GFN1-xTB (tight binding) run on Sn3Ge8Pb (P3m1) finished: lowest optical phonon frequency at Γ (imaginary shown as negative) = 22.35 1/cm
r2SCAN run on CdMg2S2O (Cm) finished: conduction-band effective mass = 0.26 m₀
r2SCAN run on YScIn2N4 (R-3m), +1.6% uniaxial strain along [0001], other dimensions held finished: calculated energy band gap = 2.19 eV
PET-OMat-S (machine-learned potential) run on BaAg2Si2 (I4/mmm), under biaxial strain of -2% in the (110) plane finished: elastic strain energy = 6.026 meV/atom, mean in-plane stress (negative in compression) = -2.244 GPa
r2SCAN+D3(BJ) run on Sn2PtS3Se3 (P3m1), +2.4% uniaxial deformation along [0001], cell otherwise fixed finished: mean nearest-neighbour distance = 2.564 Å, minimum first-shell distance around S = 2.438 Å, distance from S to its farthest first-shell neighbor = 2.587 Å
PBEsol run on MgCd2S3 (P-3m1) (remark: without LO-TO splitting) finished: highest phonon wavenumber at q = 0 (without LO–TO splitting) = 315 1/cm
PBEsol run on YTi2Mn3 (P4/mmm) finished: V/N = 14.8 Å³ per atom
HSE06 run on SrCoS2O8 (C2/m) finished: V/N = 13.3 Å³ per atom
LDA run on CaInPd2 (P4/mmm) finished: DOS near EF (about ±0.4 eV) = 0.345 states/eV per atom, mixing enthalpy with respect to Pm-3m CaPd and Pm-3m InPd = -69.66 meV/atom
PBEsol run on Ga5PBi2Sb2 (R3m) finished: E_f = -0.04 eV/atom
PET-MAD-S 1.6 (machine-learned potential) run on InGaAl6N8 (P3m1) finished: E_f = -1.28 eV/atom
PBEsol run on GeSiO3 (R-3) finished: calculated energy band gap = 2.85 eV
PET-OMat-S (machine-learned potential) run on GaIn6N2As5 (R3m) (remark: without LO-TO splitting) finished: highest phonon wavenumber at q = 0 (without LO–TO splitting) = 536 1/cm
SevenNet-l3i5+D3(BJ) (machine-learned potential) run on MgZn3F8 (Immm) finished: G_Hill = 35.77 GPa, VRH-averaged elastic modulus E = 96.06 GPa, VRH Poisson's ratio = 0.343, polycrystalline longitudinal sound velocity = 5.840 km s⁻¹, polycrystalline shear wave velocity = 2.857 km s⁻¹, Debye temperature derived from elastic moduli = 420.1 K
PBEsol run on ordered Ge0.5Si0.5C (R3m), shear strain of +1.2% between the [1-100] and [0001] directions finished: elastic strain energy = 0.562 meV/atom, shearing stress = 1.293 GPa
PBEsol run on ordered PbS0.25Te0.75 (C2/m), +0.75% [010] uniaxial strain finished: elastic strain energy = 0.270 meV/atom, stress along the uniaxial loading direction (positive for tension) = 0.372 GPa